Computed values

- Mg2LaPt (Cmcm, No. 63), (010) facet, 10.3 Å thick film: mBEEF density of states N(E) averaged over approximately EF ± 0.2 eV 0.626 states/eV per atom
- AuAg2Sn (P4/mmm, No. 123), indium-on-tin substitution (InSn), sublattice concentration 1/8: HSE03 density of states N(E) averaged over approximately EF ± 0.4 eV 0.272 states/eV per atom
- Hf11TiN16 (Pm): DFT-r2SCAN heat of formation -1.85 eV atom⁻¹
- CaPtCuGa2 (I-4m2), (100) surface, 6.2 Å film: vdW-DF-cx workfunction 3.44 eV
- RhIn2 (P-62m), (10-10) surface, 6.4 Å film: DFT-r2SCAN workfunction 4.38 eV
- HfZrMoO6 (Cm, No. 8): DFT-PBEsol largest local spin magnetic moment μ_spin 1.630 μ_B, mixing energy relative to Zr2MoO6 and Hf2MoO6 in the C2/m structure 0.337 meV/atom
- Nb3W3Mo2 (Immm, No. 71), (100) facet, 9.0 Å thick film: r²SCAN+D3(BJ)-ATM workfunction 4.57 eV
- C3N2H4I (C2/m), sheet, 2 layers: HSEsol IP 6.22 eV
- MgZrRh (Pnma, No. 62), (001) facet, 12.2 Å thick film: DFT-PBEsol workfunction 3.55 eV
- La2PtGa (P21/m), (100) surface, 5.7 Å film: DFT-PBEsol density of states N(E) averaged over approximately EF ± 0.2 eV 1.079 states/eV per atom
- MnAu2Sn6 (Immm): DFT-HSE06 net spin moment 0.41 Bohr magnetons per atom
- MgCdS2 (R3m, No. 160), (11-20) facet, 10.2 Å thick film: DFT-HSE06 surface energy γ 0.50 J m-2
- NiAs-type SnCu (P63/mmc), In substituting for Sn, 25% In: DFT-PBEsol density of states N(E) averaged over approximately EF ± 0.4 eV 0.306 states/eV per atom
- Mo3ReS6Te2 (P1), I substituting for S (site 6 of 6), 1 in 12: r²SCAN+D3(BJ) substitution energy 1.53 eV
- KAs4O6Br (P6/mmm, No. 191), cadmium-on-arsenic substitution (CdAs), sublattice concentration 1/12: SCAN (remark: doubtful: it includes the strain energy of another functional's geometry) substitution energy 2.37 eV
- lithium metaplumbate (C2/c, No. 15), (010) facet, 9.3 Å thick film: MACE-MPA-0 (machine-learned potential) surface energy γ 1.38 J m-2
- gallium arsenide (P4_2/mnm, No. 136), (100) facet, 10.4 Å thick film: DFT-PBEsol surface energy γ 0.44 J m-2; vs observed: GaAs (F-43m): surface energy 0.73 J/m² (single crystal, (110) face, indentation bend fracture)
- NbAu2 (I4/mmm), (001) surface, 18.1 Å film: DFT-r2SCAN density of states N(E) averaged over approximately EF ± 0.2 eV 0.706 states/eV per atom
- HfNb2C3 (P-3m1), (10-10) surface, 8.3 Å film: r²SCAN+SOC density of states N(E) averaged over approximately EF ± 0.2 eV 0.352 states/eV per atom
- Cr3Sn (Pm-3n, No. 223): HISS computed E_gap 0.00 eV
- Zr8OsRu (P-1, No. 2): r²SCAN+SOC (remark: doubtful: it includes the strain energy of another functional's geometry) heat of formation -0.27 eV atom⁻¹
- FeIr8 (I4/mmm, No. 139), (110) facet, 11.4 Å thick film: PBEsol+DMFT largest paramagnetic-state d-shell local moment at long times 1.178 μ_B, largest instantaneous d-shell moment m_inst 2.160 μ_B, quasiparticle mass enhancement factor m*/mb 1.345
- LiGaSi2O6 clinopyroxene (C2/c, No. 15), (001) facet, 9.9 Å thick film: DFT-PBEsol computed minimum direct energy gap 2.228 eV
- TlFeBr3 (Pnma, No. 62): r²SCAN+rVV10 (remark: doubtful: it includes the strain energy of another functional's geometry) heat of formation -1.00 eV atom⁻¹